According to PBEsol, Ge₄ScBi₃Te₁₀ [Pm] has a calculated Eg (direct) of 0.454 eV.

At the GFN1-xTB (tight binding) level, ordered AlP₀.₅As₀.₅ [Cm] shows an average volume per atom of 21.5 Å3/atom.